compound; symmetry; method; remark; E_form [eV/atom]
Sn5Ge4Si3; P3m1; OFR2; doubtful: it includes the strain energy of another functional's geometry; 0.1
Ti-Cu-Al compound Ti₂CuAl₃; Pm; PET-OMat-S (machine-learned potential); -; -0.2
ZrRhCuSi₂ (zirconium rhodium copper silicide); I-4m2; PET-OMat-S (machine-learned potential); -; -0.7
Sn₃S₃Se₂Te; P3m1; r2SCAN meta-GGA; doubtful: it includes the strain energy of another functional's geometry; -0.4